First-principles data

According to PBEsol, Si: the Si(001) surface with 1 Cl, 1 P and 4 H added, structure 0381b0 has an energy change from the start of -0.78 eV.
At the PBEsol level, HfO2: polar orthorhombic HfO2 with 1 O and 2 Ti added, and 2 Hf removed, in charge state −2, structure c98857 shows an energy change from the start of -0.15 eV.